First-principles data

otherwise H-covered Si(001)-2×1 with rebonded SB steps, reaction GeH3CH3(g) → GeH2CH3* + H* (dissociative adsorption) at two neighbouring rebonded atoms at a step's foot (bare Si and bare Si), 4.73 nm² cell by r2SCAN+rVV10 => length of the new Ge-Si bond in the product 2.38 Å, length of the new H-Si bond in the product 1.49 Å